Simulation summary

| Formula | Case | Method | Remark | Number of back bonds broken in the simulation cell |
|---|---|---|---|---|
| initially bare tetragonal SrTiO3(001), TiO2-ended, after replacing 0.8 O per nm² by S | 1.21 nm² cell | r²SCAN+rVV10 | a rebuilt layer, which a real surface needn't reach | 1 |